Calculated properties

When Pt6CdAg3 [Pm] (+2.25% biaxial strain parallel to (010), zero out-of-plane strain) is calculated with HSE12s, the average DOS within approximately ±0.2 eV of the Fermi level is 0.432 states/eV per atom, the strain-induced change in total energy is 19.57 meV atom⁻¹ and the mean biaxial stress (tension positive) is 8.229 GPa.

When Zr4Cd [I4/mmm] is calculated with r²SCAN+SOC, the average DOS within approximately ±0.2 eV of the Fermi level is 0.937 states/eV per atom.

When Ta2Al3Sn [Fmmm] is calculated with optB88-vdW, the average DOS within approximately ±0.2 eV of the Fermi level is 0.341 states/eV per atom.

We ran HSEsol on TiV4W [F-43m] (remark: doubtful: the cell's symmetry or starting geometry may have kept it from a lower structure) and found that its average DOS within approximately ±0.2 eV of the Fermi level is 1.237 states/eV per atom.

When Au4Zn2Al [I4/mmm] is calculated with revTPSS, the average DOS within approximately ±0.2 eV of the Fermi level is 0.292 states/eV per atom.

When LaGaAl [C2/m] is calculated with GGA-PBEsol, the average DOS within approximately ±0.2 eV of the Fermi level is 0.477 states/eV per atom, the Hill shear modulus is 41.66 GPa, the aggregate Young's modulus Y (VRH) is 103.8 GPa, the Drude plasma energy ħω_p averaged over directions is 2.720 eV, the bulk resistivity × MFP, directional mean is 25.90 10⁻¹⁶ Ω m² and the VRH Poisson's ratio is 0.246.

When LaIrSb [P6_3/mmc] is calculated with optB88-vdW, the average DOS within approximately ±0.2 eV of the Fermi level is 1.003 states/eV per atom.

When PtAu3 [C2/m] is calculated with HSE06, the average DOS within approximately ±0.2 eV of the Fermi level is 0.291 states/eV per atom and the mean magnitude of the group velocity on the Fermi surface is 9.750 10⁵ m/s.

When Pt5GaP [P4/mmm] is calculated with WC, the average DOS within approximately ±0.2 eV of the Fermi level is 0.152 states/eV per atom.

When CaPdCu2 [R3m] is calculated with r²SCAN+rVV10, the average DOS within approximately ±0.2 eV of the Fermi level is 0.354 states/eV per atom and the mean magnitude of the group velocity on the Fermi surface is 7.381 10⁵ m/s.

When Ti3TaC2As2 [P3m1] is calculated with GGA-PBEsol (remark: doubtful: the average over energy may be far from the value at the Fermi level itself, and can even change the other way), the average DOS within approximately ±0.2 eV of the Fermi level is 0.514 states/eV per atom.

We ran GGA-PBEsol on Sc6In2O [Fm-3m] and found that its average DOS within approximately ±0.2 eV of the Fermi level is 1.033 states/eV per atom, its Hill shear modulus is 46.41 GPa, its aggregate Young's modulus Y (VRH) is 117.3 GPa, its C11 is 127.2 GPa, its C12 is 60.54 GPa and its C44 is 57.92 GPa.

We ran AM05 on Au3AgZn4 [R-3m] (P = 5 GPa) and found that its average DOS within approximately ±0.2 eV of the Fermi level is 0.230 states/eV per atom.

When WC-type tantalum(III) nitride (+0.75% equibiaxial strain in (10-10)) is calculated with r²SCAN, the average DOS within approximately ±0.2 eV of the Fermi level is 0.027 states/eV per atom, the strain-induced change in total energy is 3.004 meV atom⁻¹ and the mean biaxial stress (tension positive) is 5.942 GPa.

When LaIrIn5 [P4/mmm] is calculated with SCAN, the average DOS within approximately ±0.2 eV of the Fermi level is 0.305 states/eV per atom.

When ScZr2MgN [P4/mmm] is calculated with HSE06, the average DOS within approximately ±0.2 eV of the Fermi level is 0.356 states/eV per atom, the Hill shear modulus is 89.47 GPa, the aggregate Young's modulus Y (VRH) is 216.5 GPa, the C11 is 260.4 GPa, the C12 is 74.67 GPa and the C13 is 61.78 GPa.